First-principles data

r2SCAN meta-GGA predicts that Ag on Zr's site in amorphous ZrB2 (mean over sites) (remark: not checked against measurements; a learned potential made the glass; some hops differ from the host atom's; some hops end in hardly any well; sites were chosen for an easy hop of the host's atom) has an activation energy of the vacancy hop relative to Zr's own (barrier difference less binding) of -1.26 eV.